A neutral Mg monovacancy in Mg2PbF6 [P-31m] (27-atom supercell) was studied in r2SCAN, where its average outward displacement of the defect's nearest neighbors equals 0.280 angstrom and its maximum displacement of a host atom from its unrelaxed position equals 0.287 angstrom.
Within r2SCAN, neutral Sc on the Al site (site 2 of 2) in YScAl2N4 [P2/m] (32-atom supercell) is found to have an average outward displacement of the defect's nearest neighbors of 0.075 angstrom and a maximum displacement of a host atom from its unrelaxed position of 0.082 angstrom.
Within r2SCAN, neutral Ir on the In site (site 1 of 2) in IrIn8O8 [I4/mmm] (34-atom supercell) is found to have an average outward displacement of the defect's nearest neighbors of -0.208 angstrom and a maximum displacement of a host atom from its unrelaxed position of 0.209 angstrom.
A neutral Se monovacancy (site 2 of 5) in Pb2Cd6Se5Te3 [P1] (32-atom supercell) was studied in r2SCAN, where its average outward displacement of the defect's nearest neighbors equals -0.175 angstrom and its maximum displacement of a host atom from its unrelaxed position equals 0.786 angstrom.
A neutral Hf monovacancy (12-fold site) in Hf2Zr2O [P4/mmm] (40-atom supercell) was studied in r2SCAN, where its average outward displacement of the defect's nearest neighbors equals 0.042 angstrom and its maximum displacement of a host atom from its unrelaxed position equals 0.109 angstrom.
Neutral Pt on the Mo site (site 5 of 5) in WMo8Pt3 [P2/m] (24-atom supercell) was studied in r2SCAN, where its average outward displacement of the defect's nearest neighbors equals -0.006 angstrom and its maximum displacement of a host atom from its unrelaxed position equals 0.075 angstrom.
A neutral N monovacancy (site 4 of 4) in Hf2ZrNbN4 [Pmm2] (32-atom supercell) was studied in r2SCAN, where its average outward displacement of the defect's nearest neighbors equals 0.005 angstrom and its maximum displacement of a host atom from its unrelaxed position equals 0.030 angstrom.
Within r2SCAN, a neutral Ga monovacancy in CaAg3Ga2 [P6/mmm] (36-atom supercell) is found to have an average outward displacement of the defect's nearest neighbors of -0.071 angstrom and a maximum displacement of a host atom from its unrelaxed position of 0.155 angstrom.